r2SCAN+rVV10 gives K2SnSeTe in P21/m a formation energy of -0.96 eV/atom.

DFT-PBEsol predicts that the strontium magnesium silver silicide SrMgAg2Si2 in P-3m1 has a formation energy of -0.26 eV/atom.

DFT-PBEsol predicts that NbMoSi4C6 in P3m1 has a formation energy of 0.07 eV/atom.

DFT-HSE06 gives the tin lead silicide Sn2PbSi in C2/m a formation energy of 0.25 eV/atom.

DFT-PBEsol predicts that nickel niobate (NiNb2O6) in C2/m has a formation energy of -2.18 eV/atom.

SevenNet-0 (machine-learned potential) predicts that Co4MnNi3B4 in Amm2 has a formation energy of -0.29 eV/atom.

DFT-HSE06 gives Pb3CdTeS3 in Pmmm a formation energy of -0.46 eV/atom.

DFT-PBEsol predicts that the calcium tin oxide CaSnO2 in Pmmn has a formation energy of -2.09 eV/atom.

TM gives WTaCu2 intermetallic in P-6m2 a formation energy of 0.39 eV/atom.

DFT-r2SCAN gives lutetium niobate (LuNbO4) in P2/c a formation energy of -3.43 eV/atom.

PET-MAD-S 1.6 (machine-learned potential) predicts that the rubidium thallium indium bromide RbTl2InBr4 in P2/m has a formation energy of -1.26 eV/atom.

DFT-HSE06 gives Hf4SiC2P in P-6m2 (remark: doubtful: it includes the strain energy of another functional's geometry) a formation energy of -1.04 eV/atom.

DFT-r2SCAN predicts that Ta2RuN in P-6m2 has a formation energy of -0.54 eV/atom.

DFT-HSE06 gives Hf3TiRh4P4 in P-43m a formation energy of -1.23 eV/atom.

BLYP gives Mg6LaZr intermetallic in P4/mmm a formation energy of -0.01 eV/atom.

r2SCAN+rVV10 predicts that Cs2TiBr5I in I4mm has a formation energy of -1.91 eV/atom.

DFT-r2SCAN gives the ruthenium hafnium silicide Ru4HfSi3 in Im-3m a formation energy of -0.70 eV/atom.

OFR2 gives Cs3RbAu2AsP in Pm a formation energy of -0.53 eV/atom.

optB88-vdW predicts that the calcium tantalum nitride Ca3TaN3 in Cmcm has a formation energy of -1.34 eV/atom.

WC predicts that the potassium lithium yttrium iodide K2LiYI6 in Fm-3m has a formation energy of -1.68 eV/atom.

DFT-PBEsol predicts that the strontium actinium indium oxide SrAcInO4 in I4mm has a formation energy of -2.56 eV/atom.

WC predicts that ScMoV4 intermetallic in F-43m has a formation energy of 0.11 eV/atom.

DFT-r2SCAN gives Cd3Mg5S6Se2 in P3m1 a formation energy of -1.31 eV/atom.

OFR2 gives the magnesium zinc cadmium telluride MgZnCd5Te7 in Cm (remark: doubtful: it includes the strain energy of another functional's geometry) a formation energy of -0.54 eV/atom.

r2SCAN+rVV10 gives TiPtNiZn intermetallic in I-4m2 (remark: doubtful: it includes the strain energy of another functional's geometry) a formation energy of -0.68 eV/atom.

GAM predicts that the zirconium titanium vanadium carbide Zr2Ti3VC6 in P4/mmm has a formation energy of -0.10 eV/atom.

DFT-r2SCAN predicts that BeCd4SeTe4 in R3m has a formation energy of -0.53 eV/atom.

MACE-MPA-0 (machine-learned potential) predicts that Zr4Ta4CuAu3 in I4mm has a formation energy of -0.27 eV/atom.

PET-OMat-S (machine-learned potential) predicts that the barium copper germanide BaCuGe3 in I4mm has a formation energy of -0.35 eV/atom.

r2SCAN+D3(BJ)-ATM gives CdZn4S2Se3 in R3m (remark: doubtful: it includes the strain energy of another functional's geometry) a formation energy of -0.87 eV/atom.

DFT-r2SCAN gives In2GaAs3 in I-4m2 a formation energy of -0.40 eV/atom.

DFT-PBEsol predicts that the calcium tin sulfide CaSnS2 in P4/nmm (Pmn2₁ symmetry before optimization) has a formation energy of -1.33 eV/atom.